crystal & case & method & remark & common logarithm of the net per-site reaction rate in s⁻¹ at 150 °C, competition from other reactions ignored & common logarithm of the net per-site reaction rate in s⁻¹ at 250 °C, competition from other reactions ignored & common logarithm of the net per-site reaction rate in s⁻¹ at 350 °C, competition from other reactions ignored & common logarithm of the net per-site reaction rate in s⁻¹ at 450 °C, competition from other reactions ignored \\
\hline
methylated amorphous SiO2 (a model of SiOCH), with 2.8 Si-CH3 and 1.4 OH per nm² & reaction C6H15Si* + H2 → C6H16Si + H* at a full inhibitor layer of butyl(dimethylamino)dimethylsilane (bound by SiMe2(nBu)(NMe2) + H* → SiC6H15* + C2H7N; 0.7 per nm²), 1.45 nm² cell, gas at 10 Pa & transition-state theory on r²SCAN+rVV10 & this method missed its lab check on layers' densities and losses; one patch of a glass that a learned potential made; the slab may have a lower form & -28.4 & -22.5 & -18.5 & -15.6 \\